DFT results

- P6/mmm NbAu2(10-10)/Cmcm Ta3N5(001): r2SCAN+rVV10 shortest nearest-neighbor distance across the interface 2.01 angstrom, potential step due to the interface dipole 0.747 eV
- Fm-3m Al(100) on Pca21 CoAsS(010): r2SCAN+rVV10 shortest nearest-neighbor distance across the interface 2.30 angstrom, potential step due to the interface dipole -0.863 eV
- Fm-3m TiN(100)/Fm-3m BaF2(111), lattice match 3: r2SCAN+rVV10 shortest nearest-neighbor distance across the interface 2.04 angstrom, potential step due to the interface dipole 1.30 eV
- Fm-3m Pd(111)/P-3m1 CaMg2N2(0001): r2SCAN+rVV10 shortest nearest-neighbor distance across the interface 2.15 angstrom, potential step due to the interface dipole 2.23 eV
- Fm-3m Al(111)/R-3c GaF3(10-14), lattice match 2: r2SCAN+rVV10 shortest nearest-neighbor distance across the interface 1.76 angstrom, potential step due to the interface dipole -3.57 eV
- Fm-3m HoN(100) on I-4 Cu2ZnSnS4(001): r2SCAN+rVV10 shortest nearest-neighbor distance across the interface 1.97 angstrom
- Cmce Ga(111)/R3m KNO3(11-20): r2SCAN+rVV10 shortest nearest-neighbor distance across the interface 2.07 angstrom, potential step due to the interface dipole 1.13 eV
- R-3m Sr3P2O8(01-12) on P3221 SiO2(10-10), fit 2: r2SCAN+rVV10 shortest nearest-neighbor distance across the interface 1.66 angstrom
- I4/mcm Fe2B(001) on R-3m Sb2Te3(0001): r2SCAN+rVV10 shortest nearest-neighbor distance across the interface 2.57 angstrom, potential step due to the interface dipole 0.259 eV
- R-3m Bi(0001)/Fd-3m C(111): r2SCAN+rVV10 shortest nearest-neighbor distance across the interface 2.40 angstrom, potential step due to the interface dipole -1.13 eV
- Pm-3m Ti3InN(100)/F-43m SiC(110): r2SCAN+rVV10 shortest nearest-neighbor distance across the interface 1.85 angstrom, potential step due to the interface dipole -1.36 eV
- P4/mbm V3B2(100)/C2/c SrGa4O7(100): r2SCAN+rVV10 shortest nearest-neighbor distance across the interface 1.87 angstrom, potential step due to the interface dipole -1.53 eV
- Im-3m Fe(100) on Fm-3m Co2FeGa(100), fit 3: r2SCAN+rVV10 shortest nearest-neighbor distance across the interface 2.50 angstrom
- Fm-3m Au(110) on Pnma Sb2Se3(100): r2SCAN+rVV10 shortest nearest-neighbor distance across the interface 2.56 angstrom, potential step due to the interface dipole 0.545 eV
- P6/mmm CoSn(10-10)/P6_3/mmc CuS(0001): r2SCAN+rVV10 shortest nearest-neighbor distance across the interface 2.08 angstrom
- Pnnm NiSb2(010)/I4/mmm Rb2HgO2(110), lattice match 2: r2SCAN+rVV10 shortest nearest-neighbor distance across the interface 2.13 angstrom, potential step due to the interface dipole 2.50 eV